{"compound": "Cr2Ir9Ni", "space_group": "P4/mmm", "system": "neutral Ni-on-Cr antisite, 48-atom cell, from the pure elements", "method": "SOGGA11", "remark": "doubtful: it includes the strain energy of another functional's geometry", "formation energy [eV]": 1.23}
{"compound": "monoclinic Y3Sc2GaN6", "space_group": "Cm", "system": "neutral Sc antisite on the Y site (site 3 of 3), 36-atom host supercell, chemical potentials taken from the elemental phases", "method": "DFT-PBEsol", "formation energy [eV]": -0.35}
{"compound": "tetragonal La2AuZn4Al3", "space_group": "P-4m2", "system": "neutral Al vacancy (5-fold site), 30-atom host supercell, chemical potentials taken from the elemental phases", "method": "DFT-r2SCAN", "formation energy [eV]": 1.57}
{"compound": "monoclinic La4PtSeS2", "space_group": "P2/m", "system": "neutral S vacancy (site 2 of 2), 32-atom host supercell, chemical potentials taken from the elemental phases", "method": "DFT-HSE06", "remark": "doubtful: it includes the strain energy of another functional's geometry", "formation energy [eV]": 5.01}
{"compound": "monoclinic HgZn4S4Se", "space_group": "Cm", "system": "neutral S vacancy (site 1 of 4), 30-atom host supercell, chemical potentials taken from the elemental phases", "method": "PET-OMat-S (machine-learned potential)", "formation energy [eV]": 3.39}
{"compound": "ScAg2GaS4", "space_group": "I-4", "system": "neutral Ag interstitial, 32-atom cell, from the pure elements", "method": "optPBE-vdW", "remark": "doubtful: it includes the strain energy of another functional's geometry", "formation energy [eV]": 2.25}
{"compound": "Sb3AsS6", "system": "neutral S vacancy (site 5 of 6) in a sheet, 40-atom host supercell, chemical potentials taken from the elemental phases", "method": "PET-OMat-S (machine-learned potential)", "formation energy [eV]": 1.11}
{"compound": "hexagonal Cu3Ge (copper germanide)", "space_group": "P63/mmc", "system": "neutral Cu antisite on the Ge site, Cu-rich environment, 24 atoms per supercell", "method": "MACE-MPA-0 (machine-learned potential)", "formation energy [eV]": -0.04}
{"compound": "trigonal ThPtAl", "space_group": "P31m", "system": "neutral Pt vacancy (9-fold site), 54-atom host supercell, chemical potentials taken from the elemental phases", "method": "PET-OMat-S (machine-learned potential)", "formation energy [eV]": 3.27}
{"compound": "SrZnGa2Sn", "space_group": "Imm2", "system": "neutral Ga vacancy (5-fold site), 25-atom cell, from the pure elements", "method": "OFR2", "remark": "doubtful: it includes the strain energy of another functional's geometry", "formation energy [eV]": 1.14}
{"compound": "orthorhombic Ba4Ag3Cu", "space_group": "Pmm2", "system": "neutral Ag antisite on the Cu site, 32-atom host supercell, chemical potentials taken from the elemental phases", "method": "PET-MAD-S 1.6 (machine-learned potential)", "formation energy [eV]": -0.66}
{"compound": "monoclinic Ca3Pt6PdB2", "space_group": "C2/m", "system": "neutral Ca vacancy (20-fold site), 36-atom host supercell, chemical potentials taken from the elemental phases", "method": "DFT-r2SCAN", "formation energy [eV]": 2.99}